{"compound": "ZrP2", "space_group": "Pnma", "system": "(010) surface, 3.5 Å film", "method": "PBEsol", "electron work function [eV]": 4.48}